First-principles data

Compound  Symmetry  Method  ΔE_f [eV/atom]
potassium sodium oxide K3NaO2  No. 132  r2SCAN meta-GGA  -1.2